HSE06 hybrid DFT gives a Ga dangling bond (backed by three N) with added F near the interface of HfO2 on GaN(0001) (0.7 Å into the GaN from interface 1, the Ga face, (0001), of GaN against HfO2) (remark: one site in one model; the site was built around H, so may be tight; a lower structure may be missing; the passivant also bonds to other atoms; not checked against measurements) an Eb (>0 bound) vs. interstitial F at 5.1 Å in GaN, EF = E_VBM(GaN) of 4.06 eV, a binding energy (positive if bound) relative to interstitial F 5.1 Å into the GaN, Fermi level at mid-gap of GaN of 4.06 eV and an energy gained by moving F from an interstitial site 5.1 Å into GaN to the bound site, EF at the conduction-band edge of GaN of 3.73 eV. r2SCAN meta-GGA gives the nitrogen vacancy with an added fluorine atom near the interface of Al2O3 deposited on GaN(0001) (0.9 Å from the Al2O3/N-face GaN(000-1) interface (interface 2), on the GaN side) (remark: one site in one model; a lower state of another sort isn't counted; not checked against measurements) an Eb (>0 bound) vs. interstitial F at 5.1 Å in GaN, EF = E_VBM(GaN) of 6.29 eV.